DFT results

Crystal & Space group & System & Functional & Result \\
\hline
Na$_2$NbO$_3$F & I4mm & - & GGA-PBEsol & lowest optical phonon frequency at Γ (imaginary shown as negative) -31.25 cm^-1; orientationally averaged electronic relative permittivity ε$_r$,∞ 3.727; orientationally averaged refractive index in the long-wavelength limit 1.930; birefringence n$_∥$ − n$_⊥$ relative to the optic axis -0.375 \\
MgAg$_2$SnSe$_4$ & I$\bar{4}$2m & - & GGA-PBEsol & lowest optical phonon frequency at Γ (imaginary shown as negative) 30.18 cm^-1; orientation-averaged phonon thermal conductivity at room temperature 0.695 W/(m·K); lattice thermal conductivity κ$_⊥$ (normal to c) at room temperature 0.768 W/(m·K); lattice thermal conductivity κ$_L$ along c at room temperature 0.549 W/(m·K); average κ$_L$ at room temperature (isotopically pure) 0.698 W/(m·K) \\
Zr$_2$Co$_2$Ag & Immm & +1.5% isotropic strain within the (001) plane & HSEsol & lowest optical phonon frequency at Γ (imaginary shown as negative) 107.9 cm^-1 \\
ordered CdS$_{0.25}$Se$_{0.25}$Te$_{0.5}$ & P$\bar{4}$2m & - & PET-OMAD-S+D3(BJ) (machine-learned potential) & lowest optical phonon frequency at Γ (imaginary shown as negative) 27.33 cm^-1 \\
Ag2Zn2AlGaSe6 & P1 & - & r²SCAN & lowest optical phonon frequency at Γ (imaginary shown as negative) 36.10 cm^-1 \\
Li$_2$GeMoN$_4$ & I$\bar{4}$ & +2% isotropic strain within the (001) plane & r²SCAN & lowest optical phonon frequency at Γ (imaginary shown as negative) 246.4 cm^-1 \\
B20 MnGe & - & - & r²SCAN & lowest optical phonon frequency at Γ (imaginary shown as negative) 112.8 cm^-1 \\
CoNi$_3$ & I4/mmm & - & EAM (force field) & lowest optical phonon frequency at Γ (imaginary shown as negative) 205.3 cm^-1 \\
Ta$_2$Nb$_2$CN & P3m1 & +2% biaxial strain in (0001), no Poisson relaxation & r²SCAN & lowest optical phonon frequency at Γ (imaginary shown as negative) 67.26 cm^-1 \\
GeTe2 & Pbcn & +2.25% shear strain between [100] and [001] & GGA-PBEsol & lowest optical phonon frequency at Γ (imaginary shown as negative) 16.47 cm^-1 \\
MnRhTe & F$\bar{4}$3m & - & optB88-vdW & lowest optical phonon frequency at Γ (imaginary shown as negative) 152.5 cm^-1 \\
Nb2V3Fe & R-3m & -3% biaxial strain in the (0001) plane & HSE & lowest optical phonon frequency at Γ (imaginary shown as negative) 152.4 cm^-1 \\